DFT results

Q: What does HSE06 give for a slab cut parallel to the (010) plane of MgCdS2 (about 13 Å thick, with Sn for the outermost Mg)?
A: The VBM depth below vacuum is 4.08 eV.